* reaction [Ru(H₂O)₆]³⁺ + CH₃S⁻ ⇌ [Ru(CH₃S)(H₂O)₅]²⁺ + H₂O in aqueous solution, ligand, in any protonation state: methanethiolate: ωB97M-V/SMD//B3LYP-D4 with no outer waters (remark: this method missed its lab check; the method's mean absolute error on like measurements is 8.1 log units) log10 of the complex formation constant at 25 °C 35.0, standard reaction Gibbs energy at 25 °C -200.0 kJ/mol
* t-HfO₂:Mg (P42/nmc) with 3.12% Mg on the cation sublattice and 1.56% charge-compensating V_O on the O sublattice, clamped to the polar phase's (111) plane at +3% biaxial strain, in its own lowest orientation, one quasi-random Hf31MgO63 cell: DFT (PBEsol) (remark: not checked against measurements; the tetragonal cell is distorted, and is tetragonal only on average) mean electronic dielectric constant 4.96
* H at an interstitial site in amorphous In-Ga-Zn oxide (In:Ga:Zn = 1:1:2 at. ratio), 162-atom sample no. 1: HISS (remark: a learned potential made the glass; the activation energy is too high, to judge by measurements) percolation barrier for migration, referenced to the deepest site, charge +1 1.38 eV
* 180° domain wall on (100) in polar orthorhombic (Pca21) ZrO₂, with the tetragonal pattern kept and the polar layers shifted by half a cell, strained across the polar axis by 0% along a and +3% along b: r2SCAN+rVV10 ⟨d(Zr)⟩ in the domain interior 2.175 Å, ⟨d(Zr)⟩ at the DW 2.190 Å
* dimerized Si₀.₅Ge₀.₅(100)-(2×1) with all dimer atoms singly capped by hydrogen, etch step (*Ge)2(*SiH)GeH + O(g) → (*Ge)2(*SiH)Ge• + OH(g) (O• taking H), 1.22 nm² cell: r2SCAN+rVV10 (remark: not checked against measurements; a structure isn't fully relaxed; one random arrangement of the alloy; other bonds change too) final-state energy relative to the separated reactants (products still adsorbed) -3.83 eV, desorption energy of the gas-phase product 2.32 eV
* 4H-silicon carbide, Ti interstitial, 4H polytype, charge +3, spin 1/2, about Cs symmetry, nucleus: Ti with 6 C at 1.96 to 2.42 Å and 6 Si at 2.23 to 2.54 Å, part of the defect and with the most spin: HSE06 hybrid DFT net unpaired spin inside the atomic Voronoi polyhedron 0.640 electrons, atomic s spin population ρ_s (PAW sphere) 0.005 electrons, p contribution to the site's PAW-sphere spin magnetisation 0.008 electrons, N_d↑ − N_d↓ in the atom's PAW sphere 0.631 electrons
* the gas-phase dissociative electron attachment e⁻ + PH(OMe) → P(OMe) + H⁻: B2GP-PLYP-D3(BJ)//ωB97X-D3(BJ) (remark: not checked against measurements) 0 K thermochemical threshold energy 2.53 eV
* Mo (110), bare, reaction ZnEt2 → C4H9Zn* + H* (by C-H scission; ZnEt2 = diethylzinc), 1.12 nm² cell: r2SCAN+rVV10 (remark: this method missed its lab check on barriers) E_TS − E_IS, with the adsorbed state as initial state (IS) 0.32 eV, ΔE_TS (vs. separated reactants) -1.72 eV
* zinc-blende boron phosphide, Hf substitutional on B: r2SCAN with HSE06 band edges (remark: spin-orbit coupling matters here, and is left out; less sure for a partly filled d or f shell; this method missed its lab check) (+/0) defect level above the top of the valence band 1.64 eV, (+/0) defect level below the bottom of the conduction band 0.32 eV
* Si2H6 adsorbed on bare MgO(100), coverage 0.71 per nm², intact: HSE06-D3//r2SCAN+rVV10 (remark: not checked against measurements) energy of adsorption, negative when adsorption is favorable -0.77 eV
* 180° domain boundary on (314̄0) in wurtzite ZnO, an IDB* with a kink every 3½ cells, whose step moves those kinks, at +5% biaxial strain across the polar axis: r2SCAN meta-GGA (remark: not checked against measurements) domain-wall energy 120.2 mJ/m², Peierls barrier of the domain wall per unit area 24.9 mJ/m², polarisation difference between the two domains separated by the wall 125.0 μC cm⁻²
* Cu impurity at the hcp Ru (112̄4)[11̄00] symmetric tilt GB, substituting for Ru, 3.1 solute atoms per nm²: r2SCAN + Landauer transport (remark: this method missed its lab check on pure metals' clean boundaries; may not be converged) RA_doped − RA_clean -0.077 fΩ m², area-normalized resistance 0.665 fΩ m², R̄ 54.0 %, area-normalized Landauer conductance 0.8109 ×10¹⁵ S/m²